Task: estimate the DFT (r2SCAN) result for TlPaTiO5 [C2/c].
Answer: calculated density 6.75 g/cm^3

Task: estimate the DFT (r2SCAN) result for Sr4PdTi3O12 [No. 2].
Answer: calculated density 5.51 g/cm^3

Task: estimate the DFT (r2SCAN) result for PbZrO3 [Amm2].
Answer: calculated density 7.84 g/cm^3
Experimentally, PbZrO3 (Pbam) has a density of 8.3 g/cm³.

Q: What does DFT (r2SCAN) give for Zn3In4 [No. 191]?
A: The calculated density is 7.23 g/cm^3.

Q: What does DFT (r2SCAN) give for TiO(SO4) [No. 62]?
A: The calculated density is 2.76 g/cm^3.
When TiO(SO4) (phase not stated) is measured, the density is 2.96 g/cm³.

Q: What does DFT (r2SCAN) give for RuCuAl2 [No. 67] (remark: elastically unstable)?
A: The calculated density is 6.88 g/cm^3.

Task: estimate the r2SCAN+U result for Fe3CrSb2(PO4)6 [No. 146].
Answer: calculated density 3.65 g/cm^3

Task: estimate the r2SCAN+U result for BaMnF6 [Fm-3m].
Answer: calculated density 3.01 g/cm^3
In experiments on BaMnF6 (BaGeF6 type, R-3m), the density is 4.58 g/cm³ (X-ray density).

Q: What does r2SCAN+rVV10 give for Rb2CePuSe4 [P2/m]?
A: The calculated density is 5.59 g/cm^3.

Q: What does DFT (r2SCAN) give for GaCr4Se8 [No. 216]?
A: The calculated density is 5.35 g/cm^3.

Task: estimate the r2SCAN+rVV10 result for SrYAlSe4 [No. 11].
Answer: calculated density 4.68 g/cm^3

Q: What does r2SCAN+U give for MnGeF4 [No. 31]?
A: The calculated density is 3.80 g/cm^3.

Task: estimate the r2SCAN+rVV10 result for MgCl2·10H2O [No. 12].
Answer: calculated density 1.66 g/cm^3

Q: What does DFT (r2SCAN) give for Ti5VNi4 [No. 51] (remark: elastically unstable)?
A: The calculated density is 6.34 g/cm^3.

Task: estimate the r2SCAN+U result for RbMoO(PO4)Cl [No. 129].
Answer: calculated density 3.43 g/cm^3

Q: What does DFT (r2SCAN) give for Li2Pd [No. 191]?
A: The calculated density is 4.82 g/cm^3.

Q: What does DFT (r2SCAN) give for BaCuTeF [No. 129]?
A: The calculated density is 6.27 g/cm^3.

Q: What does DFT (r2SCAN) give for Ce2Pt8P [No. 38]?
A: The calculated density is 15.4 g/cm^3.

Q: What does DFT (r2SCAN) give for Sr4V2O4(Se2O5)(SeO3)4 [Fdd2]?
A: The calculated density is 4.22 g/cm^3.

Q: What does DFT (r2SCAN) give for Sc2RuPdGa4 [Amm2] (remark: elastically unstable)?
A: The calculated density is 7.16 g/cm^3.

Task: estimate the DFT (r2SCAN) result for Sr2MgSbO6 [R-3].
Answer: calculated density 5.43 g/cm^3

Task: estimate the DFT (r2SCAN) result for Sr2Pd3AuSb4 [No. 115].
Answer: calculated density 8.17 g/cm^3

Q: What does DFT (r2SCAN) give for NbCo4Zn [No. 216]?
A: The calculated density is 8.82 g/cm^3.

Q: What does r2SCAN+rVV10 give for Sr2Pd3AuBi4 [No. 115]?
A: The calculated density is 9.88 g/cm^3.